non-crystalline InGaZnO$_{4}$, O atom (bonded to 1 In, 1 Ga and 1 Zn; 3.46 Å from the defect) at interstitial H (charge +1; as a hydroxyl; nearest metals Zn at 2.3 Å, Zn at 2.4 Å, Zn at 2.5 Å, In at 2.5 Å and In at 2.7 Å)
functional: r²SCAN
remark: such values missed their lab check; a learned potential made the glass
C_Q (e²qQ/h) of ¹⁷O: 3.89 MHz
quadrupole asymmetry parameter η: 0.56

clean W(110) surface, surface W atom (bonded to 10 W, and to Cl of the adsorbate; level with the adsorbate-free surface's top heavy atom; one of 7 alike) beside the adsorbed product of the step MoOCl4 → MoOCl3* + Cl*, surface coverage 0.88 nm⁻²
functional: r²SCAN+rVV10
remark: not fully relaxed in its magnetic state; the product may have lower forms
smallest bonded W–W distance: 2.65 angstrom
longest W–W bond length: 3.20 angstrom
d(W–Cl_ads): 2.57 angstrom

hydroxylated α-Al$_{2}$O$_{3}$(0001) with a bridging OH density of 15.3 nm⁻², band of the skeletal bend at C bonded to three C (2 modes per cell) at the reacting site after the step O-H* + Hf(MeCp)2Me(OMe) → O-Hf(MeCp)2(OMe)* + CH4, computational cell 1.4 nm² in area
functional: r²SCAN+rVV10
remark: such values missed their lab check in r2SCAN+rVV10; the product may have lower forms
min. harmonic freq. in the band: 647 cm⁻¹
maximum harmonic wavenumber among the band's modes: 661 cm⁻¹

diamond-cubic Ge in Fd-3m, Zn migration by the interstitial mechanism, path: the lowest for long-range travel, charge +2
functional: HSE
remark: the same calculation in r2SCAN missed its lab check
minimum eigenvalue of ΔP$_{ij}$ = P$_{ij}$(saddle) − ⟨P$_{ij}$(ground state)⟩, averaged over orientations, P being the elastic dipole tensor (positive for expansion): 0.8 eV
ΔP$_{2}$ (ΔP$_{1}$ ≤ ΔP$_{2}$ ≤ ΔP$_{3}$), principal values of the saddle-point elastic dipole minus the orientation-averaged ground-state dipole, positive = expansive: 2.3 eV
max. principal value of the migration dipole tensor, transition state minus orientational average of the ground state (> 0 for expansion): 2.3 eV

the reaction COOH* → CO* + OH* on N-terminated ε-TaN(10-11)
functional: harmonic transition-state theory on r²SCAN+rVV10//rev-vdW-DF2
remark: the same calculation in rev-vdW-DF2 missed its lab check on barriers
log10 of the rate constant of the forward reaction in s⁻¹ at 200 °C: 6.6
log10 of the rate constant of the forward reaction in s⁻¹ at 300 °C: 7.8
log10 of the rate constant of the forward reaction in s⁻¹ at 400 °C: 8.6
log10 of the reverse rate constant in s⁻¹ at 300 °C, per site at unit coverages: -1.5

the reaction Pt(CH2CHCH2)2(g) + SiH4(g) → PtSi(s) + 2 CH3CHCH2(g) + H2(g)
functional: ωB97M(2) with measured sublimation enthalpies and rev-vdW-DF2's formation energy of the solid
remark: the same calculation in ωB97M-V missed its lab check
ΔH(298 K) of reaction: -3.33 eV

vacuum-separated ZrO$_{2}$ (011) slab containing 16 cation planes and constructed from the non-centrosymmetric orthorhombic structure (space group Pca2_1), bare slab, polar direction along c, face labels follow the polarization of the bulk-truncated structure
functional: r²SCAN+rVV10
remark: not checked against measurements; the film left that phase as it relaxed, and what it became depends on the search
mean QTAIM charge of the cations in cation plane 1 from the surface at the positive end of the polarization: 2.62 e
mean QTAIM charge of the cations in cation plane 2 from the surface at the positive end of the polarization: 2.64 e
mean QTAIM charge of the cations in cation plane 3 from the surface at the positive end of the polarization: 2.66 e
mean QTAIM charge of the cations in cation plane 4 from the surface at the positive end of the polarization: 2.67 e
mean QTAIM charge of the cations in cation plane 5 from the surface at the positive end of the polarization: 2.67 e
mean QTAIM charge of the cations in cation plane 6 from the surface at the positive end of the polarization: 2.67 e

LaIrIn$_{5}$ in P4/mmm, No. 123, geometry optimized at the r²SCAN level
functional: r²SCAN + SOC
average Fermi velocity: 7.77 ×10⁵ m/s

gas-phase dissociative electron attachment e⁻ + SiH3(Me-amd) → SiH3⁻ + Me-amd, Me-amd: N,N'-dimethylacetamidinato
functional: r²SCAN-D4//ωB97X-D3(BJ)
remark: not checked against measurements
thermochemical threshold E$_{th}$(0 K): 2.28 eV

one H substituting for O in amorphous In-Ga-Zn oxide (In:Ga:Zn = 5:1:3), +1 charge state, H–Zn and H–In bond lengths 1.70 and 1.94 Å, shortest H···O distance 2.61 Å
functional: r²SCAN
remark: a learned potential made the glass; this method's wavenumbers just missed their lab check
harmonic ν$_{max}$ of H: 1418 cm⁻¹
net atomic charge of H from Bader analysis: -0.43 e

uncovered MgO(100) substrate, recoil ejection of Mg from the surface, 12.64 eV Mg recoil perpendicular to and away from the surface, site 0.04 Å below the outermost atom, 5 Mg–O surface bonds, cell area 1.41 nm², 0 K, one run
functional: r²SCAN molecular dynamics
rise in potential energy 62.32 fs into the simulation: 11.08 eV
rise in potential energy 86.32 fs into the simulation: 11.67 eV

a-SiO$_{2}$ after densification, reaction Si-O + HF → Si-F + H-O of one molecule with one Si-O bond, for one 1.65 Å Si–O bond chosen for its low-energy transition state, attacked Si coordinated by 4 O, leaving O by 2 Si, Si–O–Si angle 123°
functional: r²SCAN on r²SCAN+rVV10 geometries
remark: barely checked against measurements; the glass is a bond-switching model; probably about 0.2 eV too low, to judge by coupled cluster on molecules
E$_{TS}$ (vs. free gas + empty glass): 0.40 eV
E$_{TS}$ − E(lowest state of the molecule beside the bond): 0.57 eV

amorphous hydrogenated silicon carbide (a-SiC:H) containing 42 at.% hydrogen (Si$_{40}$C$_{44}$H$_{60}$ model), reaction Si-CH3 + HF → Si-F + CH4 of one molecule with one Si-CH3 bond, lowest obtained in a survey of bonds of the same type
functional: r²SCAN on r²SCAN+rVV10 geometries
remark: the same calculation in r2SCAN+rVV10 missed its lab check on reaction energies; the glass is a bond-switching model
E(reacted glass) + E(gas-phase by-product) − E(pristine glass) − E(gas-phase reactant): -2.02 eV

GaN in P6$_{3}$mc, No. 186, Mn on Ga's site at the threading mixed (a+c) dislocation, Burgers vector b = 1/3⟨11-23⟩, ξ ∥ [0001], glide plane (1$\bar{1}$00), most stable core structure found, defect spacing of 10.4 Å along the dislocation line
functional: HSE06 on r²SCAN geometries
remark: not checked against measurements
(0/-1) transition level above the bulk valence band maximum for the defect in bulk material: 1.62 eV

reaction chd* → cyclo[CH2CHCHCHCHCH]* + H* on Si-terminated Mo5Si3(110), chd: 1,3-cyclohexadiene
functional: RPBE//rev-vdW-DF2
remark: the barrier may be too low, as DFT didn't follow the whole path
barrier height from the adsorbed reactant to the transition state: 0.90 eV
transition-state energy relative to the gas-phase reactant: 0.41 eV

gaseous SiOF2, name: difluorooxosilicon
functional: ωB97M-V//ωB97X-D3(BJ)
remark: not checked against measurements
EA_v: 0.47 eV
AEA: 1.49 eV
vertical detachment energy of the anion: 2.73 eV

β-Ga2O3 in C2/m, vacancy of Ga, charge -2, spin 1/2, on the Ga site with 4 O at a mean 1.84 Å, about Cs symmetry, nucleus: O with 4 Ga at 1.87 to 2.10 Å, 2.72 Å from the atom with the most spin, mean of 2 alike
functional: PBEsol on HSE06 geometries
remark: the state is in doubt
a$_{iso}$(¹⁷O): -1.86 MHz
A$_{dip}$(¹⁷O) (A∥ = A$_{iso}$ + 2A_dip): -7.56 MHz
C$_{Q}$(¹⁷O): -2.18 MHz
Voronoi spin population of the atom: 0.043 electrons

transfer of an acetylacetonate ligand from Ir(acac)(CO)* to the Ir(111) surface, leaving Ir(CO)*, acac: acetylacetonate
functional: RPBE//rev-vdW-DF2
remark: the saddle has no imaginary mode on a rigid slab
barrier height from the adsorbed reactant to the transition state: 1.25 eV

amorphous mixed oxide of indium, gallium and zinc in the atomic proportions 1:1:4, O atom (bonded to 1 In and 3 Zn; 3.47 Å from the defect) at interstitial H (charge -1; as H on metal; nearest metals Zn at 1.6 Å, Zn at 1.8 Å, In at 2.9 Å, Zn at 3.0 Å and In at 3.3 Å)
functional: r²SCAN
remark: not checked against measurements; a learned potential made the glass; usually not the lowest form at this charge; without the cell's charged background, about 0.2 eV higher per unit of positive charge; with the core hole its sign may differ
O 1s BE shift (initial state only) vs. mean O BE of the defect-free film: -0.34 eV
initial-state oxygen 1s core-electron binding energy minus that of the same atom without the defect: -0.04 eV

amorphous Ga-Zn-O with Ga:Zn = 5:1, Ga atom (bonded to 5 O; 3.93 Å from the defect) at an O vacancy (charge +2; the missing O was bonded to 3 Ga and 1 Zn; nearest metals Ga at 1.9 Å, Zn at 2.4 Å, Ga at 2.4 Å, Ga at 2.5 Å and Ga at 3.2 Å)
functional: HSE06 on r²SCAN geometries
remark: such values missed their lab check; a learned potential made the glass
⁷¹Ga quadrupole coupling constant (C_Q): -28.1 MHz

c-BN, interstitial hydrogen (H$_{i}$) diffusion, path: the lowest for long-range travel, charge -1
functional: r²SCAN
remark: not checked against measurements
migration barrier at a hydrostatic volumetric strain of -1.5%: 1.454 eV
migration barrier at a hydrostatic volumetric strain of +1.5%: 1.305 eV
migration energy at -2% biaxial strain in the (001) plane for the most favorable orientation: 1.377 eV
migration energy at +2% biaxial strain in the (001) plane for the most favorable orientation: 1.134 eV
migration energy at -1% strain under uniaxial stress along [110], most favorable orientation: 1.296 eV
migration energy at +1% strain under uniaxial stress along [110], most favorable orientation: 1.181 eV

4H-SiC in P6$_{3}$mc, No. 186, carbon-carbon pair (C$_{i}$–C$_{i}$), 4H polytype, charge +2, on the C site with 4 Si at 1.88 to 1.90 Å and the C site with 4 Si at 1.89 Å, atom: Si with 5 C at 1.79 to 1.98 Å and 2 Si at 2.63 Å, 1.8 Å from the defect
functional: r²SCAN ΔSCF
remark: such values missed their lab check; the frozen core may make Si's shifts 10 to 20% too large
Si 2p initial-state CLS vs. the equivalent site in defect-free bulk: 1.43 eV

clean Mo(110) surface, CF3C2H4SH adsorbed, 1.12 nm² of surface per supercell
functional: r²SCAN+rVV10
adsorption-induced change in cell dipole moment, positive with the positive end outward: 0.26 e Å
change in work function upon adsorption: -0.44 eV
ZPE correction to E$_{ads}$: 0.03 eV
ΔS$_{ads}$^harm at 250 °C, 1 bar: -200 J/(mol K)

an adlayer of NO on Si-terminated TiSi(210) (axes b < c < a), 0.97 nm² cell
functional: r²SCAN+rVV10//rev-vdW-DF2
remark: not checked against measurements; may be too high, as it was run without spin
average E$_{ads}$ at 1.0 adsorbates/nm², negative for exothermic adsorption: -3.22 eV
average E$_{ads}$ at 2.1 adsorbates/nm², negative for exothermic adsorption: -3.24 eV
average E$_{ads}$ at 4.1 adsorbates/nm², negative for exothermic adsorption: -3.18 eV
average E$_{ads}$ at 7.2 adsorbates/nm², negative for exothermic adsorption: -2.64 eV